{"formula": "MgPb3", "sg": "Pm-3m", "xc": "r²SCAN", "density [g/cm³]": 9.29, "states at Fermi level [per eV per atom]": 0.296}
{"formula": "Y2Au2In", "sg": "P4/mbm", "xc": "r²SCAN", "net magnetic moment [μB/atom]": 0.00}
{"formula": "YBe2Al2", "sg": "I4/mmm", "xc": "r²SCAN", "resistivity at 300 K of a square wire 8 nm wide in r2SCAN [μΩ cm]": 27.4}
{"formula": "Ni2SbTe", "sg": "P-6m2", "xc": "r2SCAN+rVV10, for the best-conducting or the mean polarisation", "energy of the lowest plasmon for the best-conducting or the mean polarisation [eV]": 18.91}
{"formula": "LaBiNb2O8", "sg": "C2", "xc": "PBEsol", "remark": "without LO-TO splitting", "highest zone-center phonon frequency [cm-1]": 758}
{"formula": "Pb2PoSe", "sg": "R-3m", "xc": "r2SCAN+rVV10", "theoretical band gap [eV]": 0.57}
{"formula": "CsCuSe4", "sg": "P212121", "xc": "r2SCAN+rVV10", "net magnetic moment [μB/atom]": 0.00}
{"formula": "zinc blende LiF", "sg": "F-43m", "xc": "r2SCAN, of the electrons alone, at long wavelengths", "refractive index": 1.354, "birefringence": 0.000, "measured": "LiF (Fm-3m): refractive index = 1.39 (visible spectrum)"}